Calculated properties

BiN2F5 (Immm)
functional: r2SCAN+D3(BJ)
V/N: 17.0 Å3/atom

LiS (F-43m)
functional: r²SCAN
E_form: -0.39 eV/atom

CaNi2AlGa (I-4m2)
functional: MACE-MPA-0 (machine-learned potential)
remark: without LO-TO splitting
highest Γ-point phonon frequency: 244 cm-1

C38H40Cl6N6O2S2 (P-1), external pressure of 1 GPa
functional: rVV10
maximum distance from Cl to its first-shell neighbors: 1.788 Å

CdGa3 (Cmmm)
functional: r2SCAN-L
remark: doubtful: it includes the strain energy of another functional's geometry
E_form: 0.13 eV/atom

CdO (Fm-3m), +2.25% uniaxial strain along [001]
functional: PET-OMAD-S (machine-learned potential)
lowest Γ-point phonon frequency excluding acoustic modes (imaginary reported as negative): 201.2 cm-1

Sr2SiPtO6 (I4/m)
functional: GGA-PBEsol
stiffness matrix element C33: 237.6 GPa
stiffness matrix element C44: 51.39 GPa
Poisson's ratio (Hill): 0.335
polycrystalline longitudinal sound velocity: 6.168 km s⁻¹
isotropic aggregate V_S: 3.072 km s⁻¹
Debye temperature from elastic wave velocities: 461.1 K

KYO2 (P6_3/mmc), external pressure of 10 GPa
functional: GGA-PBEsol
stiffness matrix element C33: 201.3 GPa
stiffness matrix element C44: 52.43 GPa
Poisson's ratio (Hill): 0.285
polycrystalline longitudinal sound velocity: 6.880 km s⁻¹
isotropic aggregate V_S: 3.774 km s⁻¹
Debye temperature from elastic wave velocities: 515.7 K